## gaseous CHF2CHF2, name: 1,1,2,2-tetrafluoroethane
G0W0@ωB97X-D3(BJ)//ωB97X-D3(BJ) results
remark: not checked against measurements
binding energy of occupied level 16 (counted from the highest, with levels of like energy grouped): 40.1 eV